Computed values

A Zn atom (bonded to 4 O; 2.19 Å from the defect) at an O vacancy (charge +2; the missing O was bonded to 4 Zn; nearest metals Zn at 1.9 Å, Zn at 2.0 Å, Zn at 2.2 Å, Zn at 2.5 Å and Zn at 3.4 Å) in amorphous InGaZnO_x (In/Ga/Zn molar ratio 1/1/4) was studied in HSE06 on r2SCAN geometries (remark: such values missed their lab check; a learned potential made the glass; includes a lasting rearrangement of the glass), where its electric quadrupole interaction constant C_Q(⁶⁷Zn) equals 31.4 MHz.
Within HSE06 on r2SCAN geometries, a Zn atom (bonded to 4 O at 1.96 to 2.16 Å) in gallium zinc oxide (amorphous, 1 Ga per 5 Zn) (quenched structure 6, no defects) (remark: such values missed their lab check; a learned potential made the glass) is found to have an electric quadrupole interaction constant C_Q(⁶⁷Zn) of 18.8 MHz.
Within r2SCAN meta-GGA, a Zn atom (bonded to 4 O; 2.66 Å from the defect) at an O vacancy holding two H (charge +2; as one H on metal and a hydroxyl; the missing O was bonded to 3 In and 1 Zn; nearest metals In at 2.2 Å, In at 2.4 Å, Zn at 2.5 Å, In at 3.1 Å and In at 3.2 Å) in amorphous In-Ga-Zn oxide (In:Ga:Zn = 1:3:6) (remark: such values missed their lab check; a learned potential made the glass) is found to have an electric quadrupole interaction constant C_Q(⁶⁷Zn) of -13.5 MHz and an asymmetry η$_Q$ of the quadrupole coupling tensor of 0.46.
Within HSE06 on r2SCAN geometries, a Zn atom (bonded to 4 O; 3.04 Å from the defect) at two interstitial H from a split H2 (charge 0; as one H on metal and a hydroxyl; the metals nearest to either H are Zn at 1.6 Å, Zn at 1.7 Å, Zn at 2.5 Å, Zn at 2.5 Å and In at 2.7 Å) in indium zinc oxide (amorphous, 1 In per 3 Zn) (remark: such values missed their lab check; a learned potential made the glass; includes a lasting rearrangement of the glass) is found to have an electric quadrupole interaction constant C_Q(⁶⁷Zn) of 11.6 MHz.
A Zn atom (bonded to 4 O; 3.79 Å from the defect) at an O vacancy holding one H (charge +1; as H on metal; the missing O was bonded to 1 In, 1 Ga and 2 Zn; nearest metals Zn at 1.8 Å, Zn at 1.9 Å, In at 2.2 Å, Ga at 2.3 Å and Zn at 3.4 Å) in amorphous InGaZnO_x (In/Ga/Zn molar ratio 2/1/3) was studied in r2SCAN meta-GGA (remark: such values missed their lab check; a learned potential made the glass), where its electric quadrupole interaction constant C_Q(⁶⁷Zn) equals 21.0 MHz and its asymmetry η$_Q$ of the quadrupole coupling tensor equals 0.84.
A Zn atom (with a share of the trapped electrons; neighbours O at 1.92, 2.08 and 2.21 Å; nearest metal Ga at 2.47 Å; 2.64 Å from the defect) at interstitial H (charge -1; as a hydroxyl; nearest metals Ga at 2.3 Å, Zn at 2.6 Å, In at 2.7 Å, Ga at 2.8 Å and In at 2.8 Å) in amorphous InGaZnO_x (In/Ga/Zn molar ratio 3/1/2) was studied in LAK on r2SCAN geometries (remark: such values missed their lab check; a learned potential made the glass; it may ionize in a larger cell; metals trap two of the electrons, and in HSE06 such forms are almost never as stable as charge +1), where its electric quadrupole interaction constant C_Q(⁶⁷Zn) equals 29.1 MHz and its asymmetry η$_Q$ of the quadrupole coupling tensor equals 0.70.
Within HSE06 on r2SCAN geometries, a Zn atom (bonded to 3 O and 1 H; to 4 O without the defect; 1.90 Å from the defect) at an O vacancy holding one H (charge +1; as H on metal; the missing O was bonded to 1 Ga and 2 Zn; nearest metals Ga at 1.7 Å, Zn at 2.0 Å, Zn at 2.2 Å, Zn at 2.9 Å and Zn at 3.8 Å) in amorphous Ga-Zn oxide (Ga:Zn = 1:1) (remark: such values missed their lab check; a learned potential made the glass) is found to have an electric quadrupole interaction constant C_Q(⁶⁷Zn) of -28.6 MHz.
Within HSE06 on r2SCAN geometries, a Zn atom (bonded to 3 O; to 4 O without the defect; 2.66 Å from the defect) at an O vacancy holding one H (charge +1; as H on metal; the missing O was bonded to 4 Zn; nearest metals Zn at 1.7 Å, Zn at 2.0 Å, Zn at 2.2 Å, Zn at 2.7 Å and Zn at 3.2 Å) in gallium zinc oxide (amorphous, 1 Ga per 2 Zn) (remark: such values missed their lab check; a learned potential made the glass) is found to have an electric quadrupole interaction constant C_Q(⁶⁷Zn) of 42.6 MHz.